r2SCAN+rVV10 run on amorphous SiO2 film surface with an areal OH density of 4.1/nm², reaction O-H* + Ru(chd)(CO)3 → O-Ru(CO)3(chd·H)* (Ru(chd)(CO)3 = tricarbonyl(1,3-cyclohexadiene)ruthenium) at a full inhibitor layer of butylphosphonic acid (bound by BuPO3H2 + OH* → PC4H10O3* + H2O; 3.4 per nm²), less one molecule per cell,, 1.45 nm² cell (remark: one patch of a glass that a learned potential made; the slab has a lower form) finished: d_TS(H–C), reacting atoms = 1.23 angstrom, d_TS(Ru–O), reacting atoms = 2.80 angstrom, d_TS(O–H), reacting atoms = 1.46 angstrom, d_TS(Ru–C), reacting atoms = 2.29 angstrom